Task: estimate the GW (G0W0 from r²SCAN) result for In3Al2As5 (R3m).
Answer: theoretical minimum direct band gap 1.092 eV

Task: estimate the r²SCAN+SOC result for Pt2AgAu (P2/m) (+2% isotropic strain within the (001) plane).
Answer: density of states within about 0.2 eV of the Fermi energy 0.513 states/eV per atom, mean magnitude of the group velocity on the Fermi surface 5.404 10⁵ m/s and average of the two in-plane principal stresses (tension taken as positive) 5.482 GPa